Simulation summary

Within rev-vdW-DF2, neutral antisite Se on the Te sublattice (site 2 of 2) in Pt₂S₂SeTe [Cm] (36 atoms per supercell) is found to have an electronic density of states near the Fermi level (within about 0.4 eV) of 0.207 states/eV per atom.
Within r²SCAN, Fe₁₃Ga₉ [C2/m] is found to have an electronic density of states near the Fermi level (within about 0.4 eV) of 0.476 states/eV per atom, a spin polarization P close to the Fermi level of -36.15 % and a highest spin moment of any atom of 2.793 μB.
A neutral Ba interstitial in BBa₂Pt₆Sb [R-3m] (30 atoms per supercell) was studied in r²SCAN, where its electronic density of states near the Fermi level (within about 0.4 eV) equals 0.363 states/eV per atom.
In substituting for Nb in Nb4N5 [I4/m] (1 in 16) was studied in OFR2, where its electronic density of states near the Fermi level (within about 0.4 eV) equals 0.216 states/eV per atom.
Cu3Au-type InPt₃ was studied in LDA, where its electronic density of states near the Fermi level (within about 0.4 eV) equals 0.719 states/eV per atom.
Within r²SCAN, substitutional As in bcc Nb (with 3.12% arsenic) is found to have an electronic density of states near the Fermi level (within about 0.4 eV) of 1.214 states/eV per atom.
Within r²SCAN+rVV10, a neutral Ni-on-Zn antisite (next to 5 Cu and 3 Ni) in NiCu2Zn3 [P-3m1] (36-atom cell) is found to have an electronic density of states near the Fermi level (within about 0.4 eV) of 0.366 states/eV per atom.
Within r²SCAN, Ca on the Sr site (16-fold site) in Ag₉Sr₃Zn₂ [Immm] (with 16.7% calcium) is found to have an electronic density of states near the Fermi level (within about 0.4 eV) of 0.362 states/eV per atom.
Within HSE06, AgBaGaMg [R3m] is found to have an electronic density of states near the Fermi level (within about 0.4 eV) of 0.515 states/eV per atom.
Within PBEsol, CaIn₄Pd [P2₁/m] is found to have an electronic density of states near the Fermi level (within about 0.4 eV) of 0.358 states/eV per atom.
P on the Te site (site 1 of 4) in GeSc₂Te₄ [R3m] (with 6.25% phosphorus) was studied in rev-vdW-DF2, where its electronic density of states near the Fermi level (within about 0.4 eV) equals 0.261 states/eV per atom.
A neutral B vacancy (site 1 of 2) in B₄InSb₅ [Cm] (30 atoms per supercell) was studied in r²SCAN, where its electronic density of states near the Fermi level (within about 0.4 eV) equals 0.154 states/eV per atom.
Within PBEsol, AsLaNNi₂ [Cmcm] is found to have an electronic density of states near the Fermi level (within about 0.4 eV) of 0.688 states/eV per atom.
Pd on the Cu site in Cu₄RhTa [F-43m] (with 25% palladium) was studied in BLYP, where its electronic density of states near the Fermi level (within about 0.4 eV) equals 0.596 states/eV per atom.
A neutral Au vacancy (site 2 of 7) in Au₁₃Cu₃ [Amm2] (32 atoms per supercell) was studied in HSE12s, where its electronic density of states near the Fermi level (within about 0.4 eV) equals 0.205 states/eV per atom.
A neutral Ti vacancy (site 1 of 2) in HfN₆Ti₃Zr₂ [P2/m] (24 atoms per supercell) was studied in PBEsol, where its electronic density of states near the Fermi level (within about 0.4 eV) equals 0.336 states/eV per atom.